DFT-LDA gives neutral V_{S} (next to 2 Nb and 1 W) in a sheet of NbWS4 (simulation box of 36 atoms) (remark: doubtful) a work function of 6.06 eV. vdW-DF-cx predicts that a two-dimensional (2D) nanosheet of CdCl2-type cobaltous chloride [R-3m] (4L) has a work function of 6.13 eV.